Calculated properties

| formula | symmetry | method | remark | result |
|---|---|---|---|---|
| B4Se4Cl3F | Amm2 | r²SCAN+D3(BJ) | - | directionally averaged hole effective mass (harmonic mean) 0.778 m_0; highest Γ-point phonon frequency of the simulation cell 1325 cm-1; energy relative to the composition-weighted average of BSeF and BSeCl in their Amm2 forms -2.410 meV/atom |
| Au3 Nb1 Te4 | P-43m | mBJ | - | directionally averaged hole effective mass (harmonic mean) 0.352 m_0 |
| AlSn3C3N | Pm | r2SCAN | - | directionally averaged hole effective mass (harmonic mean) 0.334 m_0 |
| Zn6S3Se2Te | P3m1 | r2SCAN | - | directionally averaged hole effective mass (harmonic mean) 0.329 m_0 |
| Ag2 Al2 S1 Se3 | C2 | r2SCAN | doubtful | directionally averaged hole effective mass (harmonic mean) 0.590 m_0 |
| Al5 As3 P2 | Imm2 | AM05 | - | directionally averaged hole effective mass (harmonic mean) 0.320 m_0 |
| Si3CO8 | C2 | r2SCAN | doubtful | directionally averaged hole effective mass (harmonic mean) 5.423 m_0 |
| GeAl2O4 | Ama2 | r2SCAN | - | directionally averaged hole effective mass (harmonic mean) 2.288 m_0; highest Γ-point phonon frequency of the simulation cell 1022 cm-1 |